compound, system, theory, shortest bond length of Ti at its most favorable position at the domain wall [angstrom], q_Bader(Ti) at the most stable domain-wall site [e], min. Ti bond length (preferred domain) [angstrom], Ti Bader charge in the more stable domain [e]
Ti-doped 180° (010) domain wall (Ti on the Hf site) in the polar orthorhombic Pca2_1 phase of Hf0.5Zr0.5O2, "wall: locally Pbca with tetragonal pattern reversed and polar layers in register, cation order: alternating planes along c, charge: 0, defect position: (0, 0, 0) in nonpolar parent cell, wall area per defect: 53 Å²", r²SCAN+rVV10, 1.88, 2.36, 1.87, 2.36
Ti-doped 180° (010) domain wall (Ti on the Hf site) in the polar orthorhombic Pca2_1 phase of HfO2, "opposite tetragonal-mode signs in the two domains, no polar-layer offset (locally Pbca), q = 0, defect at nonpolar parent coordinates (0, 0, 0), 53 Å² of DW per defect", r²SCAN+rVV10, 1.88, 2.36, 1.87, 2.36
Ti substituting for Al at the 180° domain wall on (10-10) in wurtzite AlN, "zigzag-type IDB*, defect charge state +1, defect coverage of one per 93 Å² of wall", r²SCAN+rVV10, 1.90, 2.06, 1.91, 2.05